First-principles data

Crystal, Symmetry, System, Theory, Result
thallium scandium telluride (TlScTe2), "R-3m, #166", "temperature: 600, bands: hse06, carriers: electrons, doping: 19", perturbation theory (r2SCAN), electronic contribution to the dielectric constant as entered in AMSET 11.0
Ba2HfSi2O8, "P4bm, #100", -, r2SCAN, mass density 5.37 g cm⁻³; formation energy with respect to competing phases 26 meV atom⁻¹; atomization energy per atom 6.62 eV/atom